Calculated properties

[r²SCAN+rVV10] half-Heusler lanthanum platinum bismuthide: net magnetization = 0.00 Bohr magnetons per atom
[r2SCAN] CaZrTeO6 in P321: net magnetization = 0.00 Bohr magnetons per atom
[r2SCAN] Li6Dy4S9 in R3m (remark: 4f moments left out): net magnetization = 0.00 Bohr magnetons per atom
[HSEsol] cubic Sr3SbBr3 in Pm-3m: net magnetization = 0.00 Bohr magnetons per atom
[r2SCAN] orthorhombic CdNa2S2 in Pbcn: net magnetization = 0.00 Bohr magnetons per atom
[r²SCAN+rVV10] orthorhombic CrCsF5 in Pnma: net magnetization = 0.00 Bohr magnetons per atom
[r2SCAN] monoclinic SnNiSr in P21/c: net magnetization = 0.00 Bohr magnetons per atom
[r²SCAN+U] orthorhombic V2PbBaO6 in Pmm2: net magnetization = 0.00 Bohr magnetons per atom